Simulation summary

Calculations on a two-dimensional (2D) nanosheet of ordered Hf0.25Zr0.5Ti0.25S2 with HSE06 (remark: doubtful: it includes the strain energy of another functional's geometry) yield a mixing energy relative to isostructural Hf3TiS8 and Zr3TiS8 sheets of -0.080 meV per atom.

With HSE06, we obtain for a two-dimensional (2D) nanosheet of ordered Hf0.5Zr0.25Ti0.25S2 (remark: doubtful: it includes the strain energy of another functional's geometry) a mixing energy relative to isostructural Hf3TiS8 and Zr3TiS8 sheets of 0.57 meV per atom.